rhombohedral cobalt metal(0001) surface in R$\bar{3}$m, 22.6 Å film; DFT (PBEsol); work function: 4.76 eV; vs expt.: Co (P63/mmc): work function 5.2 eV (single crystal, (0001) face, angle-resolved photoemission)
Al1 Pd2, film, in (001) orientation,, about 15 Å thick, with Pt for the outermost Pd; DFT-LDA; work function: 5.57 eV